Computed values

With r²SCAN+rVV10, we obtain for C7H11Cl4N2Sb (C2/c, no. 15) a hole mass (at 7° from the normal to the ab plane) of 1.9 m_e, a hole mass (at 7° from a) of 8.2 m_e and a hole mass (along b) of 36 m_e.
Calculations on Cr2AmF12 (P-1, no. 2) with r²SCAN+U+rVV10 yield a hole mass (at 17° from [111]) of 4.6 m_e, a hole mass (at 10° from [11−1]) of 8.6 m_e and a hole mass (at 9° from [1−10]) of 22 m_e.
Calculations on Cs3Re2NCl10 (I4/mmm, no. 139) with r²SCAN+rVV10 yield a hole mass (in the ab plane) of 33 m_e and a hole mass (along c) of 11 m_e.
With r²SCAN+rVV10, we obtain for C10H18O4 (P-1) a hole mass (at 2° from [110]) of 2.5 m_e.